- Pt/Ir(100) (single adatom): r2SCAN+rVV10 (remark: this method missed its lab check on metal adatoms) adsorption energy from the free atom (negative if bound) -6.193 eV
- Ru/Ru(1 ML)/Pt(111) with the overlayer pseudomorphic, single adatom: RPBE (remark: the same calculation in r2SCAN+rVV10 missed its lab check on metal adatoms; the added element's arrangement is assumed) adsorption energy from the free atom (negative if bound) -5.794 eV
- isolated W adatom on a pseudomorphic Pd monolayer on Cu(100): GGA-PBEsol (remark: the same calculation in r2SCAN+rVV10 missed its lab check on metal adatoms; the adatom is metastable, as it's lower once it enters or rearranges the surface; the adatom is partly embedded, or the surface buckles under it; the added element's arrangement is assumed) adsorption energy from the free atom (negative if bound) -6.030 eV
- Ni/Al(110) (single adatom): GGA-PBEsol (remark: the same calculation in r2SCAN+rVV10 missed its lab check on metal adatoms; the adatom is metastable, as it's lower once it enters or rearranges the surface) adsorption energy from the free atom (negative if bound) -5.904 eV